* a (001) superlattice of anatase TiO2 and ZrO2, 3 and 1 cation planes in turn, stress-free, space group C2, the ideal anatase cell's axes a ≤ b: PBEsol (remark: the same calculation in r2SCAN+rVV10 missed its lab check; the cell is polar, so this may be a frozen ferroelectric's response) soft-mode frequency along the a axis 138 cm^-1, soft TO mode frequency for E ∥ b 138 cm^-1, ω$_{soft}$ (E ∥ c) 138 cm^-1, soft-mode fraction of the ionic dielectric constant along a 0.10, Δε$_{soft}$/ε$_{ion}$ along b 0.10, c-axis soft-mode contribution normalized to the c-axis ionic dielectric constant 0.12
* gaseous Me2CO, name: acetone: binary-encounter-Bethe (BEB) theory on Hartree-Fock orbitals with an ωB97M-V threshold (remark: not checked against measurements) rate coefficient for ionization by electron impact (Maxwell–Boltzmann distribution, k_BT_e = 2 eV) 1.3e-16 m³/s, rate coefficient for ionization by electron impact (Maxwell–Boltzmann distribution, k_BT_e = 3 eV) 1.1e-15 m³/s, rate coefficient for ionization by electron impact (Maxwell–Boltzmann distribution, k_BT_e = 5 eV) 8.2e-15 m³/s, rate coefficient for ionization by electron impact (Maxwell–Boltzmann distribution, k_BT_e = 10 eV) 4.9e-14 m³/s
* porous carbon-doped oxide (SiCOH) with a methyl-to-silicon ratio of 2:3 (Si$_{27}$C$_{18}$O$_{45}$H$_{54}$ supercell), reaction Si-CH3 + H2O → Si-OH + CH4 of one molecule with one Si-CH3 bond, scissile bond of 1.83 Å chosen to give a low-energy transition structure, attacked Si center bearing 3 O and 1 C, departing C bearing 3 H and 1 Si, angled 110°, 110° and 112° from that bond: PBE0-D3(BJ) on r²SCAN+rVV10 geometries (remark: the glass is a bond-switching model) calculated band gap E$_{g}$ at Γ of the pristine host (no molecule present) 7.82 eV, calculated cell bandgap at the Γ point with the molecule adjacent, prior to reaction 7.85 eV, calculated E$_{g}$ (Γ point, TS) 7.29 eV, calculated cell bandgap at the Γ point after the reaction 7.83 eV
* CHF$_{3}$ adsorbed on single-layer WSe$_{2}$ without a substrate, not dissociated, surface concentration 0.66E14 cm-2: r²SCAN+rVV10 sum of the net atomic Bader charges over the adsorbate -0.02 e, shift in the local vacuum level above the surface upon adsorption 0.19 eV
* T-phase (P42/nmc) HfO$_{2}$ (001) film with 6 layers of metal ions and vacuum on both sides, hkl for a 3.6 × 3.6 × 5.2 Å cell, ε$_{biax}$ = +3%, bare, symmetry enforced: one-shot HSE06 on r²SCAN+rVV10 orbitals and geometries (remark: not checked against measurements; keeps its phase only while its symmetry is held; the k-mesh can miss a band edge) average ionization potential of the two surfaces 8.06 eV, EA (average of both surfaces) 2.85 eV, calculated E$_{g}$ (counting any surface states) 5.22 eV
* solid Mo4F20, molecular crystal, space group C2/m, 1 formula unit per primitive cell: PBE0-D4//rev-vdW-DF2 (remark: the same calculation in rev-vdW-DF2 missed its lab check on differences between like compounds; melting and decomposition are ignored; the crystal's vibrations may need more k-points; a very soft mode may overstate the entropy and pressure) common logarithm of the equilibrium vapor pressure in Pa at -75 °C -6.5, common logarithm of the equilibrium vapor pressure in Pa at -25 °C -1.2, common logarithm of the equilibrium vapor pressure in Pa at 25 °C 2.3, sublimation temperature at 1 Torr vapor pressure 296 K
* low-cristobalite SiO$_{2}$ (101) facet terminated by single silanols at 4.9/nm², C atom (in a molecule with no bond to the surface; bonded to 3 H and C; one of 3 alike) of intact adsorbed tBuCOOH, coverage 0.61 × 10¹⁴ cm⁻²: PBEsol ΔSCF on r²SCAN+rVV10 geometries (remark: not checked against measurements) core-level C 1s binding-energy shift (relative to C bonded to 3 H and C in gaseous tBuCOOH) -0.15 eV
* clean molybdenum (110) surface, MoO2Br2 adsorbed on a full inhibitor layer of (dimethylamino)trimethylsilane (bound by SiMe3(NMe2) → SiC5H14N* + ½ H2; 2.0 per nm²), 10 Pa gas pressure, 1.54 nm² cell: transition-state theory on r²SCAN+rVV10 (remark: not checked against measurements; the inhibitors move aside, over an unknown barrier; with estimated vibrations) log10 of the equilibrium fractional coverage by the intact molecule at 400 °C, ignoring reactions 0.0
* *CH$_{3}$OH → *CH$_{3}$O + *H over Co(0001): harmonic transition-state theory on optB88-vdW//rev-vdW-DF2 (remark: the same calculation in rev-vdW-DF2 missed its lab check on barriers) log10 of the forward rate constant in s⁻¹ at 200 °C 5.9, log10 of the forward rate constant in s⁻¹ at 300 °C 7.1, log10 of the forward rate constant in s⁻¹ at 400 °C 8.0, lg(k$_{rev}$/s⁻¹) at 300 °C, site-normalised, unit coverages 0.5, log10 of the reaction probability per incident gas molecule at 300 °C -3.8
* cation-deficient wurtzite Zn$_{0.67}$Mg$_{0.33}$O with 4.17% of cation sites vacant to compensate Al on 8.33% of cation sites, fully relaxed, single Zn$_{26}$Mg$_{16}$Al$_{4}$O$_{48}$ SQS: r²SCAN+rVV10 CN_eff(O) 3.7, average bond length of O 1.940 angstrom
* AlRh (Pm$\bar{3}$m), Nb on Al's site at the antiphase boundary on (110), fault vector 1/2[1$\bar{1}$1], slid laterally off the ideal configuration: RPBE on r²SCAN geometries (remark: not checked against measurements) segregation energy at the site closest to the fault plane (negative = bound) -0.852 eV
* pair of neutral H and Fe atoms in vacuum, pair energy minus the sum of the isolated-atom energies, lowest state found: scalar-relativistic r²SCAN (remark: not checked against measurements) two-body interaction energy at 0.05 Å separation 5223.8 eV, two-body interaction energy at 0.07 Å separation 3308.9 eV, two-body interaction energy at 0.1 Å separation 1961.2 eV, two-body interaction energy at 0.125 Å separation 1385.4 eV, two-body interaction energy at 0.15 Å separation 1029.1 eV, two-body interaction energy at 0.2 Å separation 618.8 eV
* ZnGaInO$_{4}$ (P2/m), V$_{Zn}$-Al$_{Zn}$, Ga and Zn ordered in rows, charge 0, spin 1/2, about C1 symmetry, nucleus: Al with 5 O at 1.81 to 1.98 Å, part of the defect, 4.08 Å from the atom with the most spin: PBEsol on HSE06 geometries (remark: this charge is never the stable one; the isotropic part lacks core polarization) ²⁷Al isotropic hyperfine coupling constant -0.28 MHz, ²⁷Al dipolar hyperfine coupling b (A$_{∥}$ = a$_{iso}$ + 2b) 0.19 MHz
* gaseous AlH2, name: aluminium dihydride: ωB97X-D3(BJ) zero-point energy 0.280 eV
* inward diffusion of H at the Al-terminated γ-TiAl(110) surface, indices of the four-atom cell, 1.5 H atoms/nm², from its most stable site on the surface to that up to 2.15 Å deep: r²SCAN+rVV10 on rescaled rev-vdW-DF2 geometries (remark: not checked against measurements; the slab may have a lower magnetic state) E$_{a}$ (overall, without ZPE) 1.01 eV
* fcc Cu, Au$_{Cu}$: RPBE (remark: the same calculation in PBEsol missed its lab check) elastic dipole P, with P$_{ij}$ = P δ$_{ij}$ (positive for expansion of the host) 5.4 eV
* conversion of aqueous [Co(H$_{2}$O)$_{6}$]²⁺ to [Co(C$_{2}$H$_{3}$N$_{4}$)(H$_{2}$O)$_{5}$]⁺ by uptake of C$_{2}$H$_{3}$N$_{4}$⁻ and loss of H$_{2}$O, ligand, in any protonation state: 3-amino-1,2,4-triazole: ωB97M-V/C-PCM//B3LYP-D4 with no outer waters (remark: the same calculation in ωB97M-V/SMD missed its lab check) log K for binding at 25 °C 13.5
* Al substituting for Ni at the Σ11 (113)[1-10] symmetric tilt grain boundary in fluorite NiSi2, one solute atom per 0.72 nm²: r2SCAN (remark: not checked against measurements) Rice-Wang ΔW$_{sep}$ per solute, most favorable free-surface site on either side of the fracture (< 0 embrittling) -1.57 eV, change in ideal work of separation per area, solute in its most stable free-surface site on either side -0.35 J m⁻², energy to transfer the solute from a substitutional site in bulk NiSi$_{2}$ to its most stable site on either fracture surface -2.10 eV
* N/W(110) (single adatom): transition-state theory on r²SCAN+rVV10 (remark: this method missed its lab check on barriers) jump rate per path along the easiest diffusion direction at 25 °C 0.24 s⁻¹, jump rate per path along the easiest diffusion direction at 100 °C 98 s⁻¹, jump rate per path along the easiest diffusion direction at 250 °C 93000 s⁻¹, jump rate per path along the easiest diffusion direction at 400 °C 4.2e+06 s⁻¹
* pair of neutral Ne and Rb atoms in vacuum, pair energy minus the sum of the isolated-atom energies, lowest state found: scalar-relativistic LDA (remark: not checked against measurements) two-body interaction energy at 3 Å separation -0.010 eV
* nitrogen vacancy near the Si$_{2}$N$_{2}$O/Si(001) interface, d = 4.6 Å from interface 2 into a-Si$_{2}$N$_{2}$O, local coordination 3 × Si: HSE06 (remark: one site in one model; one charge is only metastable; this method missed its lab check; includes rebonding) ΔQ = (Σ m$_{i}$ ΔR_i²)^½ between charge states +1 and 0 10.7 amu^½ Å
* the gas-phase silylation HfF4 + SiH4 → Hf(SiH3)F3 + HF: ωB97X-D3(BJ) reaction entropy ΔS$_{r}$ (298 K, 1 bar) 22.5 J/(mol K), ΔZPE_rxn 0.1 kJ mol⁻¹
* amorphous Si$_{3}$N$_{4}$ surface with 4.3 NH$_{2}$ nm⁻² and 4.3 NH nm⁻², reaction N-H* + MoCl5 → N-MoCl4* + HCl at a full inhibitor layer of pinacolborane (bound by HBpin + H* → BC6H12O2* + H2; 1.7 per nm²), surface cell area 1.16 nm²: HSE06-D3(BJ)//r²SCAN+rVV10 (remark: not checked against measurements; its edge-sharing tetrahedra may be unusually reactive; its electronic state is in doubt; one patch of a glass that a learned potential made; the slab has a lower form) activation barrier relative to the adsorbed state 0.93 eV
* B-substituted wurtzite AlN (20.8% cation-site substitution), cell relaxed to zero stress, single Al$_{38}$B$_{10}$N$_{48}$ SQS, all units switched together via the layered hexagonal phase: PBEsol (remark: the same calculation in r2SCAN+rVV10 missed its lab check; real films switch at far lower fields) forward-switching intrinsic E$_{c}$, from the steepest gradient of the energy–polarization path 35.1 MV/cm, backward intrinsic coercive field (maximum-slope estimate from the switching path) 34.5 MV/cm
* amorphous In-Ga-Zn-O (In:Ga:Zn = 1:2:1), O atom (bonded to 2 Ga and 1 Zn; 2.96 Å from the defect) at an O vacancy holding one H (charge +1; as H on metal; the missing O was bonded to 3 Ga; nearest metals Ga at 1.9 Å, Ga at 2.3 Å, Ga at 2.3 Å, Zn at 2.5 Å and Ga at 3.4 Å): HSE06 on r²SCAN geometries (remark: such values missed their lab check; a learned potential made the glass) ¹⁷O QCC (C_Q) 2.54 MHz
* gaseous AuMe(C2Me2), C2Me2: 2-butyne: PBE0-D3(BJ) dipole moment of the molecule, μ 4.03 D, E(HOMO) -6.54 eV, calculated ΔE$_{HOMO}$-LUMO 6.05 eV, zero-point energy (ZPE) 318.5 kJ mol⁻¹, standard absolute molar entropy, 298 K 412 J/(mol K), harmonic wavenumber of the strongest infrared band 3033 cm^-1
* single N-for-O substitution in an amorphous oxide with cation composition In:Ga:Zn = 1:3:2, oxygen position formerly bound to gallium (1.87 Å) and indium (2.07, 2.07 Å), electron chemical potential at the CBM, atomic references ½N$_{2}$ and ½O$_{2}$: DD-PBE0 (remark: a learned potential made the glass; not checked against measurements, and a related check on crystals missed; a single hole may be bound too weakly; one site in one model) formation energy of the defect in the 0 charge state 4.62 eV
* an O vacancy in amorphous In-Ga-Zn oxide (In:Ga:Zn = 2:1:1), mean over samples: DD-PBE0 + transition-state theory with r²SCAN prefactors (remark: a learned potential made the glass; not checked against measurements) log₁₀ D$_{eff}$ (cm² s⁻¹) at 100 °C, accounting for trapping in charge state 0, with the Fermi level at the conduction-band minimum -21.2, log₁₀ D$_{eff}$ (cm² s⁻¹) at 200 °C, accounting for trapping in charge state 0, with the Fermi level at the conduction-band minimum -16.9, log₁₀ D$_{eff}$ (cm² s⁻¹) at 300 °C, accounting for trapping in charge state 0, with the Fermi level at the conduction-band minimum -14.2, log₁₀ D$_{eff}$ (cm² s⁻¹) at 400 °C, accounting for trapping in charge state 0, with the Fermi level at the conduction-band minimum -12.3
* I loss from SiIN(C(CH$_{3}$)(NCH(CH$_{3}$)$_{2}$))(CH(CH$_{3}$)$_{2}$)* to give SiN(C(CH$_{3}$)(NCH(CH$_{3}$)$_{2}$))(CH(CH$_{3}$)$_{2}$)* and I* on Ni-terminated δ-Ni$_{2}$Si(100) (cell with b < a < c): RPBE//rev-vdW-DF2 (remark: the barrier may be too low, as DFT didn't follow the whole path) E$_{a}$ from the adsorbed reactant 0.01 eV
* thermal ALD of CoSi2 on Si-terminated CoSi2(111) from Co(acac)2, then SiH3CH3, doses: 10 Pa for 2 s then 100 Pa for 10 s, with 5 s purges, acac: acetylacetonate: a mean-field microkinetic model on RPBE//rev-vdW-DF2 (worse than guessing on published processes) (remark: this model missed its lab check; growth from the precursor alone may be false; the model has no sink for the precursor's carbon, so any that stays limits growth; saturation is unsure, as dense layers rebuild the surface; no growth of CoSi2; that may be false, as this functional puts deposition too far uphill; not yet steady) net growth per cycle (GPC) of Co at 400 °C 0.00 atoms/nm², net growth per cycle (GPC) of Si at 400 °C 0.00 atoms/nm²
* amorphous In-Ga-Zn-O (In:Ga:Zn = 5:1:3), In atom (neighbours O at 2.09, 2.11, 2.12, 2.13 and 2.32 Å; nearest metal Zn at 2.97 Å; 2.2 Å from the defect) at an O vacancy (charge +1; the missing O was bonded to 2 In, 1 Ga and 1 Zn; nearest metals Ga at 2.1 Å, In at 2.2 Å, In at 2.5 Å, Zn at 2.5 Å and In at 3.5 Å): HSE06 on r²SCAN geometries (remark: not checked against measurements; a learned potential made the glass; the structure isn't a minimum in HSE06; it may ionize in a larger cell; this method's Ga and In couplings were 30 to 70% too small in two measured radicals; the isotropic part lacks core polarization; this form is never the stable one in HSE06) ¹¹⁵In isotropic hyperfine coupling constant 442 MHz, principal ¹¹⁵In hyperfine coupling constant of least magnitude 418 MHz, principal hyperfine parameter A$_{ii}$ of ¹¹⁵In (second largest in magnitude) 421 MHz, principal hyperfine parameter A$_{ii}$ of ¹¹⁵In (largest in magnitude) 486 MHz
* H2S adsorbed on bare bixbyite In2O3(111), coverage 0.56 per nm², reacted: split into SH (on In) and H (on O), 1 S-H bond opened: rev-vdW-DF2//r²SCAN+rVV10 (remark: not checked against measurements; other products may be lower) E$_{ads}$ for reactive adsorption from the gas phase (negative if exothermic) -2.04 eV